DFT results

Within PET-MAD-S 1.6 (machine-learned potential), hexagonal MgZnO2 (space group P-6m2) ((0001) in-plane biaxial strain of -1%) is found to have a strain energy of 1.760 meV atom⁻¹ and a ⟨σ_∥⟩ (tension positive) of -2.602 GPa.

Cu2O (space group Pn-3m) (+0.5% biaxial strain in the (001) plane) was studied in PBEsol, where its directionally averaged hole effective mass (harmonic mean) equals 0.348 m0, its strain energy equals 0.083 meV atom⁻¹ and its ⟨σ_∥⟩ (tension positive) equals 0.216 GPa. Measurements on unstrained Cu2O (Pn-3m) find a hole mass of 0.56 m_e.